r2SCAN run on ordered Mg0.6Zn0.1Cd0.3 (Cm) finished: mean nearest-neighbour (NN) distance of zinc for a coordination number of 10 = 2.919 angstrom, mean nearest-neighbour (NN) distance of cadmium for a coordination number of 10 = 2.974 angstrom